DFT results

Q: What does r²SCAN give for FeB-type MnB (Pnma)?
A: The maximum distance from Mn to its first-shell neighbors is 2.219 angstrom.